Computed values

LiZr2S4 [P2/m]
functional: r²SCAN
atomic volume: 20 Å³ per atom

IrSnAs [P21/c]
functional: HSE
atomic volume: 19 Å³ per atom